Simulation summary

TiBi (P6_3/mmc, #194)
functional: DFT-r2SCAN
sizes of spin moments (with spin-orbit coupling, Ti): 0.69 μB